First-principles data

| Formula | Space group | System | Functional | Remark | Result |
|---|---|---|---|---|---|
| Mg₂MnIrO₆ | R3 | double counting: following, bands: r2scan, kelvin: 600 | r2SCAN+DMFT at 600 K | with mostly assumed scattering | S²σ (paramagnetic, DMFT, T = 600 K) 14.9 μW/(cm K²) |
| TiMnCo₄Zn₂ | P4/mmm | double counting: fixed, bands: r2scan, kelvin: 600 | r2SCAN+DMFT at 600 K with a fixed double counting | sensitive to the assumed scattering | S²σ (paramagnetic, DMFT, T = 600 K) 0.0 μW/(cm K²) |
| SrMn₂GaAs₃ | R3m | j: 1.1, double counting: fixed, bands: r2scan, kelvin: 600 | r2SCAN+DMFT at 600 K with J = 1.1 eV and a fixed double counting | with mostly assumed scattering, and sensitive to the k-mesh | S²σ (paramagnetic, DMFT, T = 600 K) 1.8 μW/(cm K²) |
| Mg₂MnAu₃Sb₃ | I4̄m2 | - | r2SCAN+DMFT at 600 K with a fixed double counting | sensitive to the assumed scattering | S²σ (paramagnetic, DMFT, T = 600 K) 15.6 μW/(cm K²) |
| TaFe₂Ru₉Ga₆ | P3̄1m | double counting: fixed, bands: r2scan, kelvin: 600 | r2SCAN+DMFT at 600 K with a fixed double counting | sensitive to the assumed scattering | S²σ (paramagnetic, DMFT, T = 600 K) 7.1 μW/(cm K²) |
| Mg₂MnCu₃Sb₃ | Imm2 | double counting: following, bands: r2scan, kelvin: 600 | r2SCAN+DMFT at 600 K with no U on the anions | with mostly assumed scattering | S²σ (paramagnetic, DMFT, T = 600 K) 0.3 μW/(cm K²); paramagnetic DMFT electronic thermal conductivity at 600 K 5.8 W/mK |
| V₇Fe₁₇Ga₄Al₄ | I4mm | - | r2SCAN+DMFT at 600 K with a fixed double counting | sensitive to the assumed scattering | S²σ (paramagnetic, DMFT, T = 600 K) 2.1 μW/(cm K²) |
| Mg₂MnTi₃O₈ | R3m | u: 3.0, double counting: following, bands: pbesol, kelvin: 600 | PBEsol+DMFT at 600 K with U = 3 eV | with mostly assumed scattering | S²σ (paramagnetic, DMFT, T = 600 K) 8.7 μW/(cm K²); paramagnetic DMFT electronic thermal conductivity at 600 K 4.5 W/mK |
| CoNiCu₂ | P6̄m2 | double counting: fixed, bands: pbesol, kelvin: 600 | PBEsol+DMFT at 600 K with a fixed double counting | sensitive to the assumed scattering | S²σ (paramagnetic, DMFT, T = 600 K) 21.1 μW/(cm K²) |
| FePd₄ | I4/m | - | r2SCAN+DMFT at 600 K with a fixed double counting | sensitive to the assumed scattering | S²σ (paramagnetic, DMFT, T = 600 K) 3.2 μW/(cm K²) |
| Fe₇Co₂ | P3̄m1 | - | r2SCAN+DMFT at 600 K with a fixed double counting | - | S²σ (paramagnetic, DMFT, T = 600 K) 0.0 μW/(cm K²) |
| NiPdO₂ | R3̄m | double counting: following, bands: r2scan, kelvin: 600 | r2SCAN+DMFT at 600 K | with mostly assumed scattering | S²σ (paramagnetic, DMFT, T = 600 K) 0.0 μW/(cm K²); paramagnetic DMFT electronic thermal conductivity at 600 K 30.9 W/mK |